Compound & Space group & Case & Functional & Result \\
\hline
B4PN3 & - & sheet & PBE & ionization energy 5.2 eV \\
Ti & - & (0001) film, ca. 9 Å thick, outermost titanium exchanged for silver & PBE & avg. NN distance rNN 2.820 Å; thickness excluding van der Waals radii 6.837 Å; distance from a substituent to the closest unsubstituted atom of the slab 2.879 Å \\
alpha-GeTe & - & Sb_Ge center, doped with 6.25% antimony & PBE & length of lattice vector a 4.237 Å; length of lattice vector c 10.96 Å; doped-site bond distance d_avg, averaged over the 3 nearest neighbours 3.069 Å; change in average atomic volume 0.818 % \\
orthorhombic CsO & Immm & - & PBEsol & calculated bandgap 1.7 eV \\
orthorhombic CoRh & Pmmn & (100) facet, t_film = 7.8 Å & LDA & magnetic moment 0.9 μB/atom \\
rhombohedral SnPbSSe & R3m & (11-20) facet, t_film = 8.4 Å & PBEsol & ionization energy 4.5 eV \\
orthorhombic TiSi2 & Immm & (010) facet, t_film = 8.5 Å & PBEsol & density of states at the Fermi level 0.349 states/eV per atom \\
tetragonal NiCoNbSi2 & I-4m2 & - & MACE-MPA-0 (machine-learned potential) & volume 13 A^3/atom \\